First-principles data

We ran PBEsol on the band of the bend of OH bonded to Si (one mode per cell) at the reacting site after the step La-O-H* + Hf(NMe2)4 → La-O-Hf(NMe2)3* + HNMe2 (earlier: LaCp3 binds at O-H and loses Cp as CpH, then H2O replaces the grafted group's Cp with OH, releasing CpH (twice)) on SiO2(101) (α-cristobalite, 4.9 single silanols/nm²) (1.6 nm² per periodic cell) (remark: such values missed their lab check in r2SCAN+rVV10; another conformer than in r2SCAN+rVV10; other bonds also changed, which the equation doesn't show; the product may have lower forms) and found that its harmonic wavenumber is 987 cm-1.
When the band of the antisymmetric C-H stretch of CH3 bonded to three Ru (2 modes per cell) at the reacting site after the step SiMe3* → SiMe2* + Me* (earlier: SiMe3(NMe2) dissociates at its bond to NMe2) on adsorbate-free Ru(0001) (1.0 nm² per periodic cell) is calculated with PBEsol (remark: such values missed their lab check in r2SCAN+rVV10; the product may have lower forms), the harmonic wavenumber (intensity-weighted mean) is 2722 cm-1.
When the band of the Ru-O stretch of O bonded to Ru (one mode per cell) at the reacting site after the step RuO4 → RuO3* + O* on adsorbate-free Ir(111) (1.0 nm² per periodic cell) is calculated with rev-vdW-DF2 (remark: such values missed their lab check in r2SCAN+rVV10; the product may have lower forms), the harmonic wavenumber is 935 cm-1.
When a substitutional C impurity next to a substitutional In impurity in diamond-cubic germanium (at the measured lattice, charge -1, C3v symmetry, local vibrational mode: the 2nd highest of 2, mainly a stretch of In-C) is calculated with r2SCAN, the harmonic wavenumber is 512 cm-1, the harmonic wavenumber (64-site cell, one k-point) is 513 cm-1 and the harmonic wavenumber (¹³C in place of ¹²C at the defect's C) is 492 cm-1.
When Al incorporated on the Ge sublattice next to P incorporated on the Ge sublattice in quartz-type germanium dioxide (charge 0, C1 symmetry, local vibrational mode: the 8th highest of 12, in a phonon gap) is calculated with r2SCAN (remark: its lab check passed, but had no case like this), the harmonic wavenumber is 417 cm-1 and the harmonic wavenumber (¹⁸O in place of ¹⁶O at an O 1.55 Å from the defect's P) is 410 cm-1.
We ran PBEsol on the band of the C-H stretch of CH bonded to two C and Ru (4 modes per cell) at the reacting site after the step N-H* + Ru(EtCp)(dmpd) → N-Ru(EtCp)* + Hdmpd (dmpd = 2,4-dimethylpentadienyl) on β-Si3N4(0001) covered with NH2 (6.0 nm⁻²) and NH (6.0 nm⁻²) (1.5 nm² per periodic cell) (remark: such values missed their lab check in r2SCAN+rVV10; the product may have lower forms) and found that its harmonic wavenumber (intensity-weighted mean) is 3122 cm-1.
When interstitial H next to interstitial H in cubic yttrium oxide (charge 0, C1 symmetry, local vibrational mode: the highest of 6, mainly a stretch of O-H) is calculated with PBEsol at r²SCAN's lattice (remark: the structure may be metastable in r2SCAN), the harmonic wavenumber is 3189 cm-1.
We ran HSE06 at r²SCAN's lattice on B incorporated on the Si sublattice next to Mg incorporated on the Si sublattice in 4H-silicon carbide (P63mc, no. 186) (4H polytype, charge -2, C1 symmetry, local vibrational mode: the 2nd highest of 3, in a phonon gap) (remark: its lab check passed, but had no case like this) and found that its harmonic wavenumber is 690 cm-1.
When Al incorporated on the La sublattice next to Sr incorporated on the La sublattice in hexagonal lanthanum oxide (charge -1, C1 but nearly Cs symmetry, local vibrational mode: the 4th highest of 4) is calculated with r2SCAN (remark: its lab check passed, but had no case like this), the harmonic wavenumber is 616 cm-1.
We ran rev-vdW-DF2 on the band of the scissor of GeH2 bonded to two Ge (mixed with the scissor of GeH2 bonded to Ge; one mode per cell) at the reacting site after the step Ge2H6(g) → Ge2H5* + H* (at the two atoms of one dimer (bare Si and bare Ge)) on silicon (001) (clean, 2x1 reconstruction) (2.4 nm² per periodic cell) (remark: the product may have lower forms) and found that its harmonic wavenumber is 817 cm-1.
We ran PBEsol on the band of the rock of CH3 bonded to Si (the highest in wavenumber of 3 such; 2 modes per cell) at the reacting site after the step SiMe2(NMe2)2 → SiMe2(NMe2)* + NMe2* on bare monoclinic HfO2(-111) (1.3 nm² cell) (remark: such values missed their lab check in r2SCAN+rVV10; the product may have lower forms) and found that its harmonic wavenumber (intensity-weighted mean) is 807 cm-1.
We ran rev-vdW-DF2 on the band of the bend of OH bonded to Ga and In (one mode per cell) at the reacting site before the step O-HfCl3* + H2O → O-HfCl2(OH)* + HCl (earlier: HfCl4 binds at O-H and loses Cl as HCl) on a-InGaZnO4 with 6.9 surface OH sites per nm² (1.2 nm² per periodic cell) (remark: such values missed their lab check in r2SCAN+rVV10; one small patch, and a learned potential made the glass; other bonds also changed, which the equation doesn't show) and found that its harmonic wavenumber is 921 cm-1.
When B incorporated on the Al sublattice next to Sc incorporated on the Al sublattice in w-aluminum nitride (charge 0, C1 symmetry, local vibrational mode: the highest of 2, mainly a stretch of N-B, in a phonon gap) is calculated with r2SCAN (remark: its lab check passed, but had no case like this), the harmonic wavenumber is 605 cm-1.
When B incorporated on the Ga sublattice next to interstitial Li in hexagonal gallium nitride (charge +1, Cs symmetry, local vibrational mode: the 3rd highest of 9, in a phonon gap) is calculated with RPBE at r²SCAN's lattice (remark: its lab check passed, but had no case like this), the harmonic wavenumber is 528 cm-1.
When the band of the rock of CH3 bonded to Al (the lower in wavenumber of 2 such; one mode per cell) at the reacting site after the step AlMe3 → AlMe2* + Me* on bare Mo(110) (1.1 nm² cell) is calculated with PBEsol (remark: such values missed their lab check in r2SCAN+rVV10; the product may have lower forms), the harmonic wavenumber is 590 cm-1.
We ran PBEsol at r²SCAN's lattice on Si incorporated on the Ga sublattice next to Ti incorporated on the Ga sublattice in β-gallium oxide (C2/m, no. 12) (charge +1, at a 4-fold site of Ga and a 6-fold site of Ga, Cs symmetry, local vibrational mode: the highest of 4) (remark: its lab check passed, but had no case like this) and found that its harmonic wavenumber is 872 cm-1.